HSE06 hybrid DFT run on h-BN (P63/mmc), vacancy of N next to interstitial H, at the measured lattice, charge -1, spin 1/2, about Cs symmetry, nucleus: B with 3 N at 1.42 to 1.46 Å, 2.62 Å from the atom with the most spin, mean of 2 alike (remark: in a test radical the isotropic part was over 25% off the all-electron value) finished: principal ¹¹B hyperfine value (smallest in size) = -0.21 MHz, principal ¹¹B hyperfine value (middle in size) = 0.94 MHz, principal ¹¹B hyperfine value (largest in size) = 3.76 MHz, core-polarization part of the isotropic ¹¹B hyperfine coupling = -1.99 MHz